Simulation summary

In2NBr [R3m] by PBE+D3(BJ) -> computed band-gap energy 0.58 eV
GeHf5N8 [Pm] by PET-OMat-S+D3(BJ) (machine-learned potential) -> E_form -1.38 eV atom⁻¹
ordered Ge0.5Si0.5C [P-6m2], uniaxial [0001] strain of +1%, laterally clamped by PBE+D3(BJ) -> computed direct gap E_g,dir 1.554 eV
AgCuAl2 [P-6m2], -0.5% (0001) biaxial strain by DFT-r2SCAN -> volume per atom 14.8 Å3/atom
elemental iron [Fm-3m] by PET-OMat-S (machine-learned potential) -> K_0 109 GPa [observed: Fe (Im-3m): bulk modulus = 168.3 GPa (isothermal)]
SrTi2ZrO6 [P4/mmm], at p = 8 GPa by DFT-PBE -> volume strain ε_V -4.063 %
Fe13Mn3 [P4/mmm] by DFT-PBEsol -> E_form 0.04 eV atom⁻¹
ordered GeS0.25Se0.75 [Pmmm] by DFT-r2SCAN -> volume per atom 21.6 Å3/atom
RhCo3 [R-3m] by DFT-PBE -> E_form 0.07 eV atom⁻¹
Zr2TiGeO8 [Cm] by DFT (LDA) (remark: doubtful) -> direction-averaged hole mass m_h (harmonic mean) 3.039 mₑ
CaOsS3 [I4/mcm] by DFT-PBEsol -> near-Fermi-level density of states (DOS, window half-width ≈ 0.2 eV) 0.483 states/eV per atom
silver cobaltite [R-3m], using the NaCoO2 cell parameters by DFT-r2SCAN -> second-order elastic constant C33 388.0 GPa, second-order elastic constant C44 30.05 GPa, VRH Poisson's ratio 0.411